Calculated properties

We ran PBEsol on the band of the O-H stretch of hydrogen-bonded OH bonded to Si (3 modes per cell) at the reacting site after the step O-H* + HfCl4 → O-HfCl3* + HCl on α-quartz SiO2(0001) with 9.7 geminal SiOH/nm² (computational cell 1.4 nm² in area) (remark: not checked against measurements; the product may have lower forms; rough, from few k-points) and found that its infrared intensity (per cell, summed over both in-plane directions) is 7500 km/mol.